DFT results

Calculations on a defect complex of an O vacancy and 2 N substituted for 2 adjoining O in the vicinity of the a-SiO2–a-InGaZnO4 interface (structural model 2) (6.6 Å into the amorphous InGaZnO4 from interface 1) with HISS (remark: one site in one model; a metastable level in HSE06; the same calculation in HSE06 missed its lab check) yield a +1/0 trap level above the valence band edge of amorphous InGaZnO4 of 1.79 eV.
Calculations on an O vacancy near the interface of amorphous Al2O3 on amorphous InGaZnO4 (2.5 Å into the amorphous InGaZnO4 from interface 2, at a site bonded to 1 Ga + 2 In + 1 Zn) with TASK (remark: one site in one model; a metastable level in HSE06; the glass itself may hold the carrier; a nearby site is lower; a lower state of another sort isn't counted; a lower structure may be missing; the same calculation in HSE06 missed its lab check) yield a +2/+1 trap level above the valence band edge of amorphous InGaZnO4 of 2.40 eV.